Calculated properties

DFT (PBEsol) run on MnCo3 in P63/mmc finished: ΔH_f = 0.03 eV/atom
r2SCAN+rVV10 run on MgScSbO5 in P-1 finished: ΔH_f = -2.73 eV/atom
r2SCAN meta-GGA run on Ti4O3N2 in C2/m finished: ΔH_f = -2.61 eV/atom
r2SCAN+U run on NiAlTaO6 in P42nm finished: ΔH_f = -2.35 eV/atom
r2SCAN meta-GGA run on Ga2SiO3 in P21 finished: ΔH_f = -2.04 eV/atom
r2SCAN+rVV10 run on YBiCo2Se5 in P21/m finished: ΔH_f = -0.78 eV/atom
r2SCAN+rVV10 run on CuNiCoSnS4 in P21/c finished: ΔH_f = -0.41 eV/atom
r2SCAN meta-GGA run on Mo2N in P63/mmc finished: ΔH_f = -0.34 eV/atom; vs experimental value: Mo2N (phase not stated): formation enthalpy -19.5 kcal/mol (298.15 K, combustion calorimetry)
r2SCAN meta-GGA run on Ga3N2 in I-4m2 finished: ΔH_f = -0.21 eV/atom
r2SCAN meta-GGA run on Ca2Cu2S3 in P63/mmc finished: ΔH_f = -1.47 eV/atom
r2SCAN+rVV10 run on Zn2CrS4 in C2/m finished: ΔH_f = -0.78 eV/atom
r2SCAN meta-GGA run on YSi5 in P1 finished: ΔH_f = -0.27 eV/atom